Computed values

manganese vanadium selenide MnVSe4 [C2/m] by r2SCAN+rVV10 → stiffness coefficient c44 26.8 GPa, stiffness coefficient c55 19.2 GPa, stiffness coefficient c66 25.7 GPa, stiffness coefficient c15 -7.2 GPa, stiffness coefficient c25 -6.0 GPa, stiffness coefficient c35 -20.0 GPa
cesium lithium silver chloride Cs2LiAgCl4 [P4mm] by r2SCAN+rVV10 shifted to the HSE06 gap → long-wavelength limit of the optical refractive index n∞ 1.70, high-frequency dielectric constant ε∞ 2.87, real refractive index (589 nm) 1.72, double refraction at long wavelengths 0.003, birefringence Δn at 589 nm 0.003, Abbe coefficient 43
ScPd9Ag2 [P4/mmm] by r²SCAN → Sc 3d contribution to N(EF) in states per eV per Sc atom 0.18, Pd 4d contribution to N(EF) in states per eV per Pd atom 0.99, Ag 4d contribution to N(EF) in states per eV per Ag atom 0.063
barium strontium palladium oxide BaSrPdO3 [Imm2] by r²SCAN → energy separation ΔE to the next valence band 0.08 eV
CsPbYO3 [P21/m] by r2SCAN+rVV10 → effective electron mass in the a direction 0.83 m_e, effective mass of electrons along the crystallographic b axis 0.97 m_e, effective electron mass along c* 44 m_e
Sc-Zn-In compound Sc2Zn2In [Cmmm] by r²SCAN → Sc 3d contribution to N(EF) in states per eV per Sc atom 1.35, Zn 3d contribution to N(EF) in states per eV per Zn atom 0.019, In 5s contribution to N(EF) in states per eV per In atom 0.022, In 5p contribution to N(EF) in states per eV per In atom 0.32
La-Sc-Cu compound LaSc2Cu6 [P6/mmm] by r²SCAN → imaginary dielectric function ε2 (interband only) at 0.5 eV 94, imaginary dielectric function ε2 (interband only) at 0.75 eV 55, imaginary dielectric function ε2 (interband only) at 1 eV 36, imaginary dielectric function ε2 (interband only) at 1.25 eV 26, imaginary dielectric function ε2 (interband only) at 1.5 eV 22, imaginary dielectric function ε2 (interband only) at 2 eV 8.6
Mn14FeCo [P4/mmm] by r²SCAN → net magnetization 0.6 Bohr magnetons per atom
Sc3CoRuGa4 [P-6] by r²SCAN → net magnetization 0.0 Bohr magnetons per atom
thallium calcium neptunium sulfide Tl2CaNpS4 [P2/m] by r2SCAN+rVV10 → formation energy -1.5 eV/atom
cesium rhodium titanium sulfide CsRhTiS3 [P21/m] by HSE06 → calculated E_gap 0.0 eV
BaCo3(P2O7)2 [P21/c] by HSE06 → calculated lowest direct bandgap 4.86 eV
cesium titanium telluride Cs3TiTe3 [C2/m] by HSE06 → calculated E_gap 1.9 eV
Rb2NaSbCl6 [Fm-3m] by r2SCAN+rVV10 → formation energy -1.8 eV/atom
Li2TiIr2ZnGa2 [P-4m2] by r²SCAN → Ti 3d electron count per atom (filled states) 2.8, titanium 3d band centre (filled states only, Fermi level at zero) -2.21 eV, Ir 5d electron count per atom (filled states) 8.2, iridium 5d band centre (filled states only, Fermi level at zero) -3.02 eV, Zn 3d electron count per atom (filled states) 10, zinc 3d band centre (filled states only, Fermi level at zero) -7.46 eV
potassium titanium sulfide K4Ti3S14 [C2/c] by r²SCAN → energy separation ΔE to the next valence band 0.13 eV
SrMnAsF [P4/nmm] by r²SCAN → mean combined spin moment of each Mn atom and the polarization it induces 4.48 Bohr magnetons
strontium yttrium palladium oxide SrY2PdO5 [P4/mbm] by r²SCAN → electron mass m* in the basal (ab) plane 5.3 m_e, electron effective mass along [001] 3.2 m_e
Sc-Mg-Pd-Ga compound ScMgPd4Ga2 [R-3m] by r²SCAN (remark: metallic, and in good metals electrons carry most of the heat) → ratio of bulk modulus to shear modulus 3.66, longitudinal acoustic velocity 4.68 km s⁻¹, transverse sound velocity 2.10 km s⁻¹, mean acoustic wave velocity 2.36 km s⁻¹, θ_Debye 283 K, minimum lattice thermal conductivity 0.80 W/m·K
hafnium zirconium titanium nitride Hf3Zr3TiN8 [R-3m] by r²SCAN → N 2p electron count per atom (filled states) 4.1, nitrogen 2p band centre (filled states only, Fermi level at zero) -4.81 eV
Cs3SrGe2Cl9 [P-3m1] by r2SCAN+SOC → SOC-induced valence-band spin splitting 0.00 meV, VB spin-splitting coefficient α 0.00 eV Å, CB split-off energy 0.19 eV, spin-splitting energy ΔE (CB) 0.00 meV, conduction-band spin-splitting coefficient α 0.00 eV Å
ordered Hf0.2Zr0.8 [Imma] by r²SCAN → ⟨V_Bader⟩(Hf) 24.6 Å³, ⟨V_Bader⟩(Zr) 22.6 Å³
HeZn6O6 [Pm-3] by r²SCAN → energy above the convex hull 98 meV per atom, cohesion energy 3.40 eV/atom, theoretical density 4.70 g/cm³
titanium niobium carbide Ti2NbC [C2/m] by r²SCAN → ⟨V_Bader⟩(Ti) 10.3 Å³, ⟨V_Bader⟩(Nb) 23.8 Å³, ⟨V_Bader⟩(C) 12.7 Å³
palladium copper antimonide Pd7CuSb2 [I4/mmm] by r²SCAN → mean imaginary dielectric constant ε₂ due to interband transitions at wavelengths of 800 to 2500 nm 32
lithium copper iridium oxide Li2Cu2IrO6 [C2/m] by r2SCAN+U → calculated E_gap 0.7 eV
sodium aluminum vanadium oxide Na4AlV3O8 [C2/m] by HSE06 → calculated E_gap 2.6 eV
Cs-Tl-Bi compound Cs2TlBi [P21/m] by r2SCAN shifted to the HSE06 gap+SOC → index of refraction for b-polarized light (589 nm) 2.43, n(589 nm) at 37° from c 2.30, RI at 589 nm (vibration direction 17° from a) 2.98
Sc-Pt-In-Sn compound Sc3PtIn3Sn2 [P-62m] by r²SCAN → Sc 3d contribution to N(EF) in states per eV per Sc atom 1.19, Pt 5d contribution to N(EF) in states per eV per Pt atom 0.49, In 5s contribution to N(EF) in states per eV per In atom 0.097, In 5p contribution to N(EF) in states per eV per In atom 0.30, Sn 5s contribution to N(EF) in states per eV per Sn atom 0.048, Sn 5p contribution to N(EF) in states per eV per Sn atom 0.20
sodium gallium neptunium sulfide Na3GaNp3S8 [R-3m] by r²SCAN → volume 24 A^3/atom
rubidium silver rhodium fluoride RbAgRhF6 [P312] by HSE06 → calculated lowest direct bandgap 1.51 eV
HfNbCoSi2 [C2/m] by r²SCAN → resistivity × MFP, worst axis 30.2 ×10⁻¹⁶ Ω m²